1. ordered Ba₀.₅Sr₀.₅O₂(100) (C2/m): the study of adsorption in HSE06+D4 (starting from r²SCAN's structures) ΔE_ads of F (HSE06-D4) 0.618 eV